Calculated properties

r2SCAN+U+rVV10 run on Ni2Mn3O8 [Pmn21] finished: shear modulus G = 74 GPa, E = 196 GPa
r2SCAN+rVV10 run on Bi2In3GaSe9 [P21/m], no spin finished: density = 6.37 g/cm^3, cohesive energy = 3.28 eV atom⁻¹
r2SCAN+rVV10 run on HSb2Zr2 [C2/m] finished: mean atomic volume = 19.2 A^3/atom
HSE run on podlesnoite (BaC2Ca2F2O6) finished: calculated E_gap = 6.78 eV
r²SCAN run on FeCoSi2 [P21] finished: Wulff shape elongation = 1.01, ECS flatness = 1.02, area-averaged γ of the equilibrium crystal shape (ECS) = 2.235 J/m2, energy of formation of a 5 nm nanocrystal = -0.209 eV atom⁻¹, sphericity of the Wulff shape = 0.95
HSE run on Cd2ZnTe2Se [Cmc21] finished: calculated E_gap = 1.75 eV
the study of adsorption in HSE06 (starting from r2SCAN+rVV10's structures) run on (110) chalcopyrite CdP2Sn surface [I-42d], slab: large finished: energy of adsorption of CO from the Heyd–Scuseria–Ernzerhof (HSE06) functional = -0.55 eV
HSE run on CaP2Sn2 [P63/mmc] finished: calculated minimum direct energy gap = 1.62 eV
r²SCAN run on (10-10) Ga2InPd3 surface [P6/mmm] finished: γ_surf = 1.13 J/m2
HSE06, as a correction to r2SCAN+rVV10 run on CdGa4Sb4Se [R3m], (01-120) surface finished: HSE06 depth of the valence band maximum below the vacuum level = 4.82 eV, depth of the HSE06 conduction band edge below the vacuum level at the most stable surface = 3.86 eV
r²SCAN run on Ba3Mn2RuO9 [R3m] finished: net magnetic moment μ = 0.00 μB/atom
HSE run on Cd2MgTe3 [Cc] finished: calculated E_gap = 2.06 eV
r²SCAN run on (11-22) Al3NZr5 surface [P63/mcm] finished: γ_surf = 1.78 J/m2
r²SCAN run on La6NbO12 [R-3] (remark: with most of the surface rearranged) finished: Wulff shape elongation = 1.31, ECS flatness = 1, dominant facet family's share of the equilibrium crystal shape (ECS) area = 84 %, area-averaged γ of the equilibrium crystal shape (ECS) = 0.54 J/m2, energy of formation of a 5 nm nanocrystal = -3.407 eV atom⁻¹, sphericity of the Wulff shape = 0.83
r²SCAN run on Al3La2Si [P6/mmm] finished: mean atomic volume = 24.4 A^3/atom
r²SCAN run on CoLa28Pd11 [Cm] finished: formation energy from the elements = -0.49 eV atom⁻¹